Computed values

Ba2Sc2CuAgSe6 (No. 6) was studied in SCAN+rVV10 (remark: doubtful: it includes the strain energy of another functional's geometry), where its mixing enthalpy with respect to P21/m BaScCuSe3 and P21/m BaScAgSe3 equals 8.518 meV per atom.